MoNiP (P-62m, No. 189), r2SCAN lattice parameters and atomic positions | DFT-r2SCAN | ⟨vF⟩: 2.39 ×10⁵ m/s
Y2Ni2Ga (Immm, No. 71), structure optimized with r2SCAN, axes chosen so that c > b > a | DFT-PBEsol | ⟨vF⟩: 4.28 ×10⁵ m/s
Rh2Ge (Pnma, No. 62), r²SCAN meta-GGA geometry, axes labelled c, a, b from longest to shortest | LAK | ⟨vF⟩: 2.67 ×10⁵ m/s
parkerite-type Rh3Bi2S2, r2SCAN-relaxed structure, c < b < a | DFT-PBEsol | ⟨vF⟩: 4.12 ×10⁵ m/s
LaRh3 (P63/mmc), r2SCAN structure | r²SCAN + spin-orbit coupling | ⟨vF⟩: 3.28 ×10⁵ m/s
Lu3Pd4 (R-3, No. 148), r2SCAN lattice parameters and atomic positions | r²SCAN + spin-orbit coupling | ⟨vF⟩: 4.98 ×10⁵ m/s
LaMgGa (P-62m, No. 189), r2SCAN lattice parameters and atomic positions | LAK | ⟨vF⟩: 3.16 ×10⁵ m/s
YNiGe3 (Cmmm), r2SCAN structure, axes a < c < b | LAK | ⟨vF⟩: 7.58 ×10⁵ m/s
Ni3B (Pnma, No. 62), at the r2SCAN equilibrium geometry, lattice constants ordered c < a < b | LAK | ⟨vF⟩: 2.73 ×10⁵ m/s
La3GaBr3 (Pm-3m), r2SCAN structure | DFT-r2SCAN (remark: without dispersion, so weakly bound layers or chains may lie too far apart) | ⟨vF⟩: 5.50 ×10⁵ m/s
CsCl-type LuCd (Pm-3m, No. 221), r2SCAN lattice parameters and atomic positions | r²SCAN + spin-orbit coupling | ⟨vF⟩: 6.39 ×10⁵ m/s
YAuIn (P-62m), r2SCAN structure | LAK | ⟨vF⟩: 6.16 ×10⁵ m/s
Li2PdIn (F-43m, No. 216), r2SCAN lattice parameters and atomic positions | DFT-PBEsol | ⟨vF⟩: 9.37 ×10⁵ m/s
beta′-AgZn, r2SCAN lattice parameters and atomic positions | DFT-r2SCAN | ⟨vF⟩: 15.5 ×10⁵ m/s
Lu5NiPb3 (P63/mcm, No. 193), r2SCAN lattice parameters and atomic positions | LAK | ⟨vF⟩: 3.60 ×10⁵ m/s
Mo2As3 (C2/m, No. 12), r2SCAN-optimized geometry with lattice parameters b < c < a | DFT-r2SCAN | ⟨vF⟩: 3.12 ×10⁵ m/s
C15 ZrW2, r2SCAN lattice parameters and atomic positions | r²SCAN + spin-orbit coupling | ⟨vF⟩: 6.39 ×10⁵ m/s
Y5Ru2 (C2/c, No. 15), r2SCAN-optimized geometry with lattice parameters b < c < a | DFT-PBEsol | ⟨vF⟩: 2.17 ×10⁵ m/s
Al8Mo3 (C2/m, No. 12), r²SCAN meta-GGA geometry, axes labelled c, a, b from longest to shortest | LAK (remark: its Fermi surface is small, so slight doping could change this greatly; it has a gap, or nearly one, in some functional, so may be no metal) | ⟨vF⟩: 2.63 ×10⁵ m/s
ScSn2 (I41/amd, No. 141), r2SCAN lattice parameters and atomic positions | DFT-r2SCAN | ⟨vF⟩: 6.33 ×10⁵ m/s
ZrNi4Zn (F-43m, No. 216), r2SCAN lattice parameters and atomic positions | LAK | ⟨vF⟩: 2.97 ×10⁵ m/s
ZrTiAs (I4/mmm, No. 139), r2SCAN lattice parameters and atomic positions | DFT-PBEsol | ⟨vF⟩: 4.31 ×10⁵ m/s
NiZnSb (F-43m, No. 216), r2SCAN lattice parameters and atomic positions | DFT-PBEsol | ⟨vF⟩: 8.88 ×10⁵ m/s
1T-Nb2CS2, r2SCAN lattice parameters and atomic positions | DFT-PBEsol (remark: without dispersion, so weakly bound layers or chains may lie too far apart) | ⟨vF⟩: 5.70 ×10⁵ m/s